Simulation summary

| crystal | functional | remark | φBn [eV] | φBp [eV] |
|---|---|---|---|---|
| Ga (001) [Cmce] contact to CaZnF4 (001) [I41/a] | r2SCAN+rVV10 with HSE06 band edges | this method failed a lab check: a barrier's change between two metals on one substrate | 1.30 | 6.52 |